* amorphous La2Hf2O7, reaction La-O + NH3 → La-NH2 + H-O of one molecule with one La-O bond, at one 2.55 Å bond picked as typical, with the attacked La bonded to 8 O, and the leaving O to 1 Hf and 3 La at angles of 90°, 102° and 103° to the bond, in the product: r2SCAN+rVV10 (remark: a learned potential made the glass; other bonds change too) r(La_attacked–O_leaving) 3.25 Å, distance between the attacked La and the N of the molecule 2.73 Å, internuclear distance r from the transferred H to the N of the attacking molecule 3.56 Å, d(O_leaving–H_transferred) 0.98 Å